Simulation summary

We ran r2SCAN+rVV10 with HSE06 band edges on Zr<sub>5</sub>Te<sub>4</sub>(110)/AlN(10-10) (remark: this method failed a lab check: a barrier's change between two metals on one substrate) and found that its n-type Schottky barrier height is 2.58 eV and its p-type Schottky barrier height is 3.06 eV.